{"compound": "Al8Zn15Eu6Si", "space_group": "Fm-3m, #225", "method": "PBE+U", "lattice constant a [Å]": 13.32}
{"compound": "Zn2Ti3TaSi2", "space_group": "Fmm2, #42", "method": "DFT (PBEsol)", "lattice constant a [Å]": 5.498, "lattice constant b [Å]": 7.737, "lattice constant c [Å]": 10.98, "density [g/cm³]": 7.277, "mean distance to the nearest neighbour [Å]": 2.710}
{"compound": "PtHfSe4", "space_group": "P2/m, #10", "method": "PBE+D3(BJ)", "lattice constant a [Å]": 5.894, "lattice constant b [Å]": 3.741, "lattice constant c [Å]": 6.101, "density [g/cm³]": 8.518, "mean distance to the nearest neighbour [Å]": 2.574, "β of the conventional cell [°]": 92.27}
{"compound": "Ti2HfCN2", "space_group": "Imm2", "system": "-0.5% uniaxial strain along [100]", "method": "DFT (PBEsol)", "lattice constant a [Å]": 3.065, "lattice constant b [Å]": 4.334, "lattice constant c [Å]": 9.268, "density [g/cm³]": 8.476, "mean distance to the nearest neighbour [Å]": 2.132, "shortest distance from Ti to its first shell of neighbours [Å]": 2.107}